DFT results

compound & space group & method & V/N [Å3/atom] \\
\hline
Ru5Pt & P-6m2 & PET-OMAD-S (machine-learned potential) & 13.6 \\
K2SrCdSb2 & Pmc21 & PET-MAD-S 1.6 (machine-learned potential) & 33.6 \\